DFT results

At the PBE+D3(BJ) level, a sheet of HfSSe (space group P3m1, #156) (3 layers) shows a mean distance to the nearest neighbour of 2.585 Å, a height between the outermost atoms of 14.92 Å and a mean spacing of the layers of 5.941 Å. According to r2SCAN+D3(BJ), a sheet of ZrTaS₂Se₂ (space group Pm, #6) (1 layer) has a mean distance to the nearest neighbour of 2.531 Å, a height between the outermost atoms of 3.119 Å, a lattice constant a of 3.561 Å and a lattice constant b of 6.202 Å. According to GGA-PBEsol, a (112̄0) slab of MgScGaO₄ (space group R3m, #160) (8.2 Å film) has a mean distance to the nearest neighbour of 1.933 Å, a distance between the film's outermost nuclei of 6.932 Å and a shortest distance between two atoms of 1.831 Å. According to LDA, the (110) surface of zinc-blende BP (space group F-43m) (7.9 Å film) has a mean distance to the nearest neighbour of 1.905 Å, a distance between the film's outermost nuclei of 6.628 Å and a shortest distance between two atoms of 1.877 Å. At the PBE+D3(BJ) level, a sheet of TiS2 (space group P63/mmc) (2 layers) shows a mean distance to the nearest neighbour of 2.432 Å, a height between the outermost atoms of 8.974 Å and a mean spacing of the layers of 5.949 Å. According to GGA-PBEsol, a (112̄0) slab of TiNbRu₄Al₂ (space group R3̄m, #166) (4.3 Å film) has a mean distance to the nearest neighbour of 2.490 Å, a distance between the film's outermost nuclei of 2.255 Å and a shortest distance between two atoms of 2.429 Å. According to LDA, a (0 1 0) slab of Ag₃Zn (space group C2/m, #12) (4.3 Å film) has a mean distance to the nearest neighbour of 2.644 Å, a distance between the film's outermost nuclei of 2.752 Å and a shortest distance between two atoms of 2.535 Å. According to LDA, a (0 1 0) slab of ordered Sb₂S₁.₅Te₁.₅ (space group C2/m, #12) (4.1 Å film) has a mean distance to the nearest neighbour of 2.541 Å, a distance between the film's outermost nuclei of 2.805 Å and a shortest distance between two atoms of 2.416 Å. At the GGA-PBEsol level, the (001) surface of MnP-type PdGe (space group Pnma) (6.2 Å film) shows a mean distance to the nearest neighbour of 2.473 Å, a distance between the film's outermost nuclei of 4.988 Å and a shortest distance between two atoms of 2.462 Å. At the GGA-PBEsol level, the (001) surface of TaSi2 (space group I4/mmm) (8.2 Å film) shows a mean distance to the nearest neighbour of 2.551 Å, a distance between the film's outermost nuclei of 6.343 Å and a shortest distance between two atoms of 2.539 Å. According to GGA-PBEsol, a (112̄0) slab of Zn₂PI (space group R3m, #160) (4.0 Å film) has a mean distance to the nearest neighbour of 2.341 Å, a distance between the film's outermost nuclei of 2.752 Å and a shortest distance between two atoms of 2.244 Å. According to GGA-PBE, the (010) surface of Ti2NbN3 (space group Immm) (4.3 Å film) has a mean distance to the nearest neighbour of 2.109 Å, a distance between the film's outermost nuclei of 2.313 Å and a shortest distance between two atoms of 2.099 Å. At the GGA-PBE level, the (110) surface of Ni (space group Fm-3m) (8.7 Å film) shows a mean distance to the nearest neighbour of 2.420 Å, a distance between the film's outermost nuclei of 7.276 Å and a shortest distance between two atoms of 2.403 Å. According to PBE+D3(BJ), a sheet of ordered Ga₀.₅Al₀.₅Te (space group P3m1, #156) (2 layers) has a mean distance to the nearest neighbour of 2.583 Å, a height between the outermost atoms of 13.43 Å and a mean spacing of the layers of 8.370 Å. According to GGA-PBE, the (11-20) surface of TeO3 (space group R-3c) (5.1 Å film) has a mean distance to the nearest neighbour of 1.883 Å, a distance between the film's outermost nuclei of 5.352 Å and a shortest distance between two atoms of 1.798 Å. At the r²SCAN level, the (110) surface of rutile SnO2 (space group P42/mnm) (13.5 Å film) shows a mean distance to the nearest neighbour of 2.027 Å, a distance between the film's outermost nuclei of 12.94 Å and a shortest distance between two atoms of 1.984 Å. At the PBE+D3(BJ) level, a sheet of Bi₃SbTe₆ (space group Pm, #6) (2 layers) shows a mean distance to the nearest neighbour of 3.059 Å, a height between the outermost atoms of 17.62 Å and a mean spacing of the layers of 10.10 Å. At the LDA level, a (112̄0) slab of ordered Ga₀.₅Al₀.₅Sb (space group R3m, #160) (8.6 Å film) shows a mean distance to the nearest neighbour of 2.626 Å, a distance between the film's outermost nuclei of 7.132 Å and a shortest distance between two atoms of 2.604 Å. At the GGA-PBEsol level, a (0 0 1) slab of MnAu₂ (space group I4/mmm, #139) (8.7 Å film) shows a mean distance to the nearest neighbour of 2.747 Å, a distance between the film's outermost nuclei of 7.189 Å and a shortest distance between two atoms of 2.727 Å. According to GGA-PBEsol, a (1 0 0) slab of YVAl₆ (space group I4mm, #107) (6.0 Å film) has a mean distance to the nearest neighbour of 2.731 Å, a distance between the film's outermost nuclei of 4.498 Å and a shortest distance between two atoms of 2.607 Å. At the GGA-PBEsol level, the (100) surface of PtNi5 (space group C2/m) (12.2 Å film) shows a mean distance to the nearest neighbour of 2.466 Å, a distance between the film's outermost nuclei of 10.28 Å and a shortest distance between two atoms of 2.422 Å. According to GGA-PBEsol, a (1 0 0) slab of IrCo₆ (space group C2/m, #12) (4.1 Å film) has a mean distance to the nearest neighbour of 2.374 Å, a distance between the film's outermost nuclei of 3.335 Å and a shortest distance between two atoms of 2.340 Å. According to GGA-PBEsol, a (0 0 1) slab of B27-titanium monoboride (9.1 Å film) has a mean distance to the nearest neighbour of 2.014 Å, a distance between the film's outermost nuclei of 7.965 Å and a shortest distance between two atoms of 1.740 Å. At the GGA-PBEsol level, a (1 0 0) slab of Zr₂CN (space group P4/nmm, #129) (9.8 Å film) shows a mean distance to the nearest neighbour of 2.213 Å, a distance between the film's outermost nuclei of 8.068 Å and a shortest distance between two atoms of 2.137 Å.